First-principles data

Formula, Space group, System, Functional, Remark, Result
a single C adatom on monolayer h-BN, -, -, transition-state theory on r2SCAN+rVV10, "this method missed its lab check on barriers; the adatom is metastable, as it's lower once it enters or rearranges the surface; assumes that the spin changes freely along the path", "rate constant k_hop(25 °C) per path, easiest direction 2.1 s⁻¹; rate constant k_hop(100 °C) per path, easiest direction 610 s⁻¹; rate constant k_hop(250 °C) per path, easiest direction 390000 s⁻¹; rate constant k_hop(400 °C) per path, easiest direction 1.4e+07 s⁻¹"
OsSi, No. 221, "self-supporting film (orientation (110), thickness 1.87 nm), 9 atomic layers", PBEsol on rescaled r2SCAN geometries, this method missed its lab check on elements' work functions, work function 5.13 eV
a regular In-O bond near the interface of Al2O3 on cation-terminated In0.5Ga0.5As(001), -, "0.5 Å into the amorphous Al2O3 from interface 1, the upper cation-terminated (001) face of In0.5Ga0.5As against Al2O3, total charge 0, reaction: In-O + H2O → In-OH + H-O", RPBE, one path at one site in one model; not checked against measurements, energy barrier from the initial state to the transition state 0.46 eV
"the aqueous conversion of [ScBr(H2O)5]²⁺ (octahedral, singlet) to [ScBr(H2O)7]²⁺ (square antiprismatic, singlet)", -, balanced by liquid water, PBE0-D3(BJ)/SMD//B3LYP-D4 with no outer waters, not checked against measurements, ΔG° at 25 °C 22.7 kJ mol⁻¹
gas-phase insertion reaction of SiCl₂ with VCl₄ giving V(SiCl₃)Cl₃, -, -, CCSD(T)//ωB97X-D3(BJ), the same calculation in ωB97M-V missed its lab check on transition metals' reaction enthalpies, ΔH_r(T = 298 K) -128.7 kJ mol⁻¹
(0001)-oriented β-Si₃N₄ with 6.0 NH₂ and 6.0 NH surface species per nm², -, "loss peak (mostly the N-H stretch of hydrogen-bonded NH bonded to two Si; the lower in wavenumber of 2 such) in the infrared difference spectrum (after less before, reacting groups only, field normal to the surface, 20 cm-1 line width) of the step N-H* + N-Hf(NH2)3* → (N)2Hf(NH2)2* + NH3 (earlier: HfCl4 binds at N-H and loses Cl as HCl, then NH3 replaces the grafted group's Cl with NH2, releasing HCl (three times)), 1.5 nm² cell", r2SCAN+rVV10, such values missed their lab check in r2SCAN+rVV10; the product may have lower forms, harm. freq. 3126 cm^-1
4H-SiC, P63mc, "Mg on Si's site next to Mg on Si's site, on the quasi-cubic site of Si and the quasi-cubic site of Si, net spin 2 μB at charge -2 and 1 μB at charge -3", r²SCAN, the spin is unsure; the pair isn't bound at some charges, mass-weighted atomic displacement between the relaxed -2 and -3 charge states 0.45 amu^½ Å; ΔR_max between charge states -2 and -3 0.03 angstrom
transition state of the gas-phase abstraction Rh(C2H4)2(acac) + F → Rh(CH3C(O)CHC(CH2)O)(C2H4)2 + HF, -, doublet path; acac: acetylacetonate, ωB97X-D3(BJ), -, r_C–H (breaking bond) 1.46 angstrom; MBO of the breaking C–H bond 0.44; F-H distance (forming bond) 1.16 angstrom; Mayer bond index for the forming F-H bond 0.45
amorphous indium-zinc oxide (2:1 In:Zn), -, "O atom (bonded to 2 In and 2 Zn; 3.03 Å from the defect) at an O vacancy with one H 3.3 Å away (charge -1; as H on metal; the missing O was bonded to 3 In and 1 Zn; the metals nearest to the vacant site are In at 1.8 Å, In at 1.9 Å, In at 2.0 Å, In at 3.4 Å and In at 3.5 Å)", LAK on r2SCAN geometries, "such values missed their lab check; a learned potential made the glass; metals trap two of the electrons, and in HSE06 such forms are almost never as stable as charge +1", C_Q(¹⁷O) 1.22 MHz
the aqueous equilibrium [Hf(C2H3O2)(OH)(H2O)4]²⁺ + H2O ⇌ [Hf(C2H3O2)(OH)2(H2O)4]⁺ + H⁺, -, "ligand, in any protonation state: acetate", PBE0-D3(BJ)/SMD//B3LYP-D4 with 12 explicit outer waters, the same calculation in ωB97M-V/SMD missed its lab check; the method's mean absolute error on like measurements is 2.2 log units, −log₁₀ K_a (T = 25 °C) 4.3
gaseous NbHEt4, -, name: tetraethylhydridoniobium, ωB97M-V without VV10//ωB97X-D3(BJ), -, net dipole moment 1.65 D
reaction Ni(CO)4* → Ni(CO)3* + CO* on Ni-terminated δ-Ni2Si(100) (axes b < a < c) precovered with 7.6 H per nm², -, 1.05 nm² cell, harmonic transition-state theory on optB88-vdW//rev-vdW-DF2, "the same calculation in rev-vdW-DF2 missed its lab check on clean surfaces' barriers; the barrier may be too high, as the path starts above the reactants' lowest state; the layer rearranges into a higher form than its reference, and a lower one may exist; may be too fast, as any rise to the separated fragments isn't counted", decadic logarithm of the reactive sticking coefficient at 300 °C in the absence of blocking by the layer 0.0
GeTe, No. 160, "polar rhombohedral structure, in biaxial tension in (10-10), equal strains in the plane, free along its normal", r²SCAN, past the first instability in r2SCAN, "in-plane normal stress in the [1̄21̄0] direction at the highest stress (tensile positive, compressive negative) 6.24 GPa; tension-positive in-plane direct stress at right angles to [1̄21̄0] at the highest stress reached 1.35 GPa; min. Ge-Te distance at max. stress (neighbors defined at zero strain) 2.7 angstrom; d_max(Ge–Te) at peak stress over pairs that are neighbors at zero strain 3.96 angstrom"
ZrSiO4, I41/amd, "F on O's site next to a vacancy of Si, charge -3", r²SCAN, -, Bader atomic charge at a single Zr site (distance to defect centre: 4.0 Å) 2.68 e; Bader atomic charge at a single O site (distance to defect centre: 4.6 Å) -1.52 e
C interstitial near the Al₂O₃/4H-SiC(0001) interface, -, "0.7 Å into the amorphous Al2O3 from interface 1, the Si face, (0001), of 4H-SiC against Al2O3, bonded to 1 C + 3 Si at charge +2, bonded to 4 Si at charge -2", HSE06, one site in one model; the defect moves or rebonds away from this site, "net spin polarization N↑ − N↓ in charge state -1 1 μB; shortest interatomic distance from the C atom to a bonded neighbour, Si, charge state -1 1.873 angstrom; intrinsic atomic orbital (IAO) partial charge of C in charge state -1 -1.10 e; largest Hirshfeld-projected spin on any one atom, an C atom, charge state -1 0.47 μB"
vapor-phase BCl₃ addition to MoOCl₃ producing Mo(BCl₂O)Cl₄, -, -, ωB97X-D3(BJ), -, "transition-state entropy at 298 K and 1 bar (relative to the separated reactants, doublet path, step 1 of 2) -184.6 J/(mol K); zero-point contribution to the transition-state enthalpy (relative to the separated reactants, doublet path, step 1 of 2) 1.7 kJ/mol"